DFT results

1. α-Al2O3, As_O defect, charge 0, spin 1/2, about C2 symmetry, nucleus: As with 4 Al at 2.15 to 2.28 Å, part of the defect and with the most spin: hybrid DFT (HSE06) (remark: the isotropic part lacks core polarization; in a test radical the isotropic part was over 25% off the all-electron value) isotropic part of the ⁷⁵As hyperfine interaction 3.35 MHz, ⁷⁵As anisotropic HFCC (A∥ − A_iso)/2 263 MHz
2. GaAs, Vac_Ga-H_i associate, charge 0, spin 1, about Cs symmetry, nucleus: As with 4 Ga at 2.45 to 2.47 Å, 4.04 Å from the atom with the most spin, mean of 2 alike: hybrid DFT (HSE06) (remark: the ground state is unsure; the isotropic part lacks core polarization; in a test radical the isotropic part was over 25% off the all-electron value) isotropic part of the ⁷⁵As hyperfine interaction 6.79 MHz, ⁷⁵As anisotropic HFCC (A∥ − A_iso)/2 8.22 MHz